Calculated properties

crystal  symmetry  system  functional  remark  result
reaction Rh(EtCp)(chd)(g) + 9/2 CH3OH(g) → Rh(s) + 13/2 C2H4(g) + 9/2 HCHO(g)  -  chd: 1,3-cyclohexadiene  CCSD(T) with measured sublimation enthalpies  -  reaction enthalpy at 298 K 5.93 eV
bare (110)-oriented tantalum surface  -  C atom (in CH3Ga; bonded to 3 H and Ga) of reacted GaMe3 (split into CH3Ga (on Ta) and 2 × CH3 (on Ta)), adsorbate coverage of 0.81 per nm²  PBEsol ΔSCF on r2SCAN+rVV10 geometries  its lab check passed, but had no case like this; other products may be lower; a charge-transfer final state, so the main line may lie higher  core-level C 1s binding energy (from the Fermi level, calibrated to one measured line) 283.81 eV
amorphous In-Zn oxide (In:Zn = 1:2)  -  Zn atom (with a share of the trapped electrons; neighbours O at 1.94, 1.97 and 2.07 Å; nearest metal Zn at 2.51 Å; 1.54 Å from the defect) at an O vacancy (charge 0; the missing O was bonded to 2 In and 2 Zn; nearest metals Zn at 1.5 Å, Zn at 1.6 Å, In at 2.3 Å, In at 2.6 Å and Zn at 2.9 Å)  DFT (r2SCAN)  a learned potential made the glass  gain of s electrons in the atom's sphere (relative to the same atom without the defect) 0.06
interstitial F in the Pd(111) subsurface  -  1.7 F atoms/nm², lowest-energy site 2.15–4.3 Å below the surface  BEEF-vdW on rescaled rev-vdW-DF2 geometries  the same calculation in rev-vdW-DF2 missed its lab check on pure metals; a host atom moved far off its site  absorption energy (F taken from gaseous HF minus ½ H2, negative if exothermic) 3.07 eV; energy relative to F on the surface 2.61 eV
NiSi  Pnma  randomly placed Ru atoms on Ni sites, 12.0 per 100 lattice sites, or 24% of the Ni sites, atoms at rest, averaged over directions  r2SCAN + Kubo-Greenwood on PBEsol geometries  a cell changed shape, which a film might not allow  residual resistivity 182 μΩ cm; residual resistivity per defect concentration 15 μΩ cm per % of sites
(001)-oriented anatase TiO2 after surface hydroxylation (4.7 × 10¹⁴ terminal OH groups/cm²)  -  Si atom (bonded to 2 H and 2 Cl, and to O of the surface) of intact adsorbed SiH2Cl2, adsorbate coverage of 0.78 per nm²  r2SCAN ΔSCF on r2SCAN+rVV10 geometries  its lab check passed, but had no case like this; the real surface's full reconstruction is left out; partly dissociated, with a bond stretched by over 18%  core-level Si 2p3/2 binding energy (from the vacuum level of the adsorbate-free surface, calibrated to one measured line) 107.64 eV
bixbyite In2O3  Ia-3  B on In's site, C2-symmetric In site, charge +3, 1 unpaired electron, B relaxed off the site, no free-carrier scattering, 1e20 defects/cm³  r2SCAN + T-matrix and Boltzmann transport  this method missed its lab check on dopants that give free carriers; the defect's scattering is probably a little low; leaves out scattering by the defect's spin or reorientation  lattice thermal conductivity at 300 K (free paths limited by boundaries to 20 nm) 3.05 W/(m K); lattice thermal conductivity at 300 K (free paths limited by boundaries to 100 nm) 4.63 W/(m K); lattice thermal conductivity at 300 K (free paths limited by boundaries to 1000 nm) 7.50 W/(m K)
wurtzite GaN  No. 186  interstitial arsenic atom (As_i), defect charge of +3  DFT (PBEsol)  -  distance from As to N (the nearest N) 1.81 Å; distance from As to N (the 2nd nearest N) 2.09 Å; distance from As to N (the 3rd nearest N) 2.27 Å; distance from As to N (the 4th nearest N) 2.40 Å; distance from As to Ga (the 2 nearest Ga) 2.49 Å; distance from As to Ga (the 3rd nearest Ga) 2.55 Å
interstitial hydrogen in amorphous indium gallium zinc oxide (In:Ga:Zn = 2:1:2)  -  mean value from 3 sites, O(hydroxyl) cation environment 1 × In + 2 × Zn  hybrid DFT (HSE06)  a learned potential made the glass; not checked against measurements  lowest single-hop barrier (charge +1, the proton moves to another O) 0.89 eV
hexagonal B2Zr  No. 191  interstitial gold atom (Au_i)  DFT (r2SCAN)  not checked against measurements; may not be converged with the cell's size; it pushes an atom of B off its site  solution energy (against bulk Au) 8.85 eV
amorphous 2:1:3 indium-gallium-zinc oxide  -  Zn atom (bonded to 4 O; 3.60 Å from the defect) at an O vacancy (charge +2; the missing O was bonded to 1 Ga and 3 Zn; nearest metals Zn at 2.2 Å, Ga at 2.2 Å, Zn at 2.2 Å, Zn at 2.6 Å and Ga at 3.2 Å)  DFT (r2SCAN)  such values missed their lab check; a learned potential made the glass; includes a lasting rearrangement of the glass  quadrupole coupling C_Q of ⁶⁷Zn 17.1 MHz; field-gradient asymmetry η 0.86
α-AlF3(01-12) plus one AlF3 unit  -  reaction Al(THF)* + 3 F* → AlF3(THF)(g) at the added Al atom (originally bonded to 5 F), 1.92 nm² surface cell  rev-vdW-DF2//r2SCAN+rVV10  not checked against measurements; a state may be metastable  desorption energy of the etch product 2.30 eV